{"compound": "tetragonal ordered InAs0.6Sb0.4", "space_group": "#119", "method": "PBEsol", "remark": "without LO-TO splitting", "highest Γ-point phonon frequency [1/cm]": 208}
{"compound": "MoB4", "space_group": "Immm", "method": "PET-OMat-S (machine-learned potential)", "remark": "without LO-TO splitting", "highest Γ-point phonon frequency [1/cm]": 824}
{"compound": "Ta2W2TiC5", "space_group": "I4/mmm", "method": "PET-MAD-S 1.6 (machine-learned potential)", "remark": "without LO-TO splitting", "highest Γ-point phonon frequency [1/cm]": 677}
{"compound": "rhombohedral MnCdSeTe", "space_group": "#160", "method": "PET-OMat-S (machine-learned potential)", "remark": "not the ground state; without LO-TO splitting", "highest Γ-point phonon frequency [1/cm]": 172}
{"compound": "InAl2P2As", "space_group": "P3m1", "method": "PBEsol", "remark": "without LO-TO splitting", "highest Γ-point phonon frequency [1/cm]": 417}
{"compound": "TaNbC2", "space_group": "P-6m2", "method": "SevenNet-l3i5 (machine-learned potential)", "remark": "without LO-TO splitting", "highest Γ-point phonon frequency [1/cm]": 723}
{"compound": "tetragonal HfTi2CN2", "space_group": "#139", "method": "MACE-MPA-0 (machine-learned potential)", "remark": "without LO-TO splitting", "highest Γ-point phonon frequency [1/cm]": 565}
{"compound": "rhombohedral Hf2N2ClBr", "space_group": "#160", "method": "LDA", "remark": "without LO-TO splitting", "highest Γ-point phonon frequency [1/cm]": 645}